DFT results

| formula | space group | case | functional | remark | top optical phonon [cm-1] |
|---|---|---|---|---|---|
| Au2Pd3Zr | Cmmm, #65 | - | r2SCAN meta-GGA | without LO-TO splitting | 196 |
| NbScO4 | Cmc21, #36 | (001) biaxial strain, ε = +0.8% | PET-MAD-S 1.6 (machine-learned potential) | without LO-TO splitting | 917 |
| VHfSi2O7 | C2, #5 | - | r2SCAN meta-GGA | without LO-TO splitting | 1191 |
| W2CaSrO8 | I-4, #82 | - | GGA-PBEsol | without LO-TO splitting | 913 |